First-principles data

We ran r2SCAN+rVV10 on a (110)-oriented cubic SrGeF6 surface (#225) (8.9 Å slab) and found that its electron affinity χ is 2.6 eV.
When a (100)-oriented monoclinic Ca2Pt2In surface (#15) (9.7 Å slab) is calculated with r2SCAN+SOC (remark: doubtful: it includes the strain energy of another functional's geometry), the γ_surf is 1.1 J/m².
When substitutional vanadium on the aluminum site in calcium titanate-type MgAl2O4 (1 of 12 replaced) is calculated with SCAN+rVV10, the total magnetic moment per cell is 1.999 Bohr magnetons and the max. atomic spin moment ms is 1.812 Bohr magnetons.
When L12 Fe3Ga (#221) is calculated with AM05, the DOS near EF (about ±0.4 eV) is 0.702 states/eV per atom, the spin polarisation in the vicinity of the Fermi level is -21.31 % and the max. atomic spin moment ms is 2.318 Bohr magnetons. Experiment gives Fe3Ga (Fm-3m) an ordered moment of 2.18 μB (for Fe, 298 K, site D).
We ran HSE06+D3(BJ) on a sheet of trigonal Ni2SeS3 (#164) (1-layer) (remark: doubtful: it includes the strain energy of another functional's geometry) and found that its heat of formation is -0.2 eV per atom.
We ran PBEsol on substitutional silver on the zirconium site (AgZr) in t-ZrO2 (12.5% Ag substitution) and found that its total magnetic moment per cell is 1 Bohr magnetons and its max. atomic spin moment ms is 0.275 Bohr magnetons.
We ran MACE-MPA-0 (machine-learned potential) on a (100)-oriented tetragonal WRuNi2 surface (#139) (7.3 Å slab) and found that its γ_surf is 2.6 J/m².
We ran r2SCAN+D3(BJ) on substitutional tantalum on the yttrium site (TaY) in tetragonal Y2IrPt3Al4 (#115) (1 of 8 replaced) and found that its substitution energy E_sub is 3.5 eV.
We ran r2SCAN+SOC on the (100) surface of CsHSe (P21/m) (9.5 Å film) (remark: doubtful: it includes the strain energy of another functional's geometry) and found that its γ_surf is 0.2 J/m².
When orthorhombic TlAgAlF5 (#44) is calculated with vdW-DF3-opt1, the volume per atom is 17 Å³ per atom.
We ran HSE06 on a (100)-oriented tetragonal ZrTiCu surface (#129) (4.6 Å slab) (remark: doubtful: it includes the strain energy of another functional's geometry) and found that its γ_surf is 2.1 J/m².
When substitutional indium on the cadmium site (InCd) in orthorhombic MgCd2HgTe4 (#38) (1 of 8 replaced) is calculated with r2SCAN+SOC (remark: doubtful: it includes the strain energy of another functional's geometry), the substitution energy E_sub is 1.0 eV.
When ZrTe2 (P63mc) is calculated with HSE06+D3(BJ), the DOS near EF (about ±0.4 eV) is 0.204 states/eV per atom.
When a (010)-oriented orthorhombic WMo surface (#67) (6.7 Å slab) is calculated with optB88-vdW (remark: doubtful: it includes the strain energy of another functional's geometry), the γ_surf is 3.3 J/m².
We ran SOGGA on a (11-20)-oriented trigonal AuAgCuIn surface (#156) (4.5 Å slab) (remark: doubtful: it includes the strain energy of another functional's geometry) and found that its γ_surf is 1.0 J/m².
When a (100) film of FeRh2Ge (thickness ≈ 8 Å, indices referred to the ordered cell) is calculated with r²SCAN, the WF is 4.6 eV.
We ran HISS on a (10-10)-oriented hexagonal La3Pt2NiIn3 surface (#189) (6.6 Å slab) (remark: doubtful: it includes the strain energy of another functional's geometry) and found that its γ_surf is 1.2 J/m².
We ran HISS on Sc substituting for Nb in Nb3Rh (Pm-3n) (1 in 24) and found that its DOS near EF (about ±0.4 eV) is 0.446 states/eV per atom.
We ran HISS on neutral antisite molybdenum on the beryllium sublattice (MoBe) (12-fold site) in tetragonal Be12Mo (#139) (periodic cell with 52 atoms) and found that its DOS near EF (about ±0.4 eV) is 0.160 states/eV per atom.
When a neutral iridium-site vacancy (VIr) (12-fold site) in tetragonal Sc2Ir5P2 (#123) (periodic cell with 36 atoms) is calculated with PBEsol, the DOS near EF (about ±0.4 eV) is 0.409 states/eV per atom.
When a (010)-oriented monoclinic Sc6Se5S surface (#12) (11.4 Å slab) is calculated with r2SCAN-L, the WF is 3.0 eV.
When substitutional molybdenum on the iron site (MoFe) (site 1 of 4) in cubic Fe13Ge3 (#221) (1 of 26 replaced) is calculated with PET-OMat-S (machine-learned potential), the substitution energy E_sub is 0.5 eV.
We ran HSE06 on neutral antisite hafnium on the indium sublattice (HfIn) in hexagonal Hf6PdIn2 (#189) (27-atom supercell, referenced to the pure elements) (remark: doubtful: it includes the strain energy of another functional's geometry) and found that its formation energy E_f is 0.9 eV.
When substitutional vanadium on the tantalum site in thoreaulite (Ta2SnO6) (12.5% V substitution) is calculated with HSE06, the unit-cell edge length a is 17.16 Å, the cell length b is 4.840 Å, the lattice parameter c is 5.555 Å, the doped-site bond distance d_avg, averaged over the 6 nearest neighbours is 1.933 Å and the lattice volume change on a per-atom basis is -1.390 %.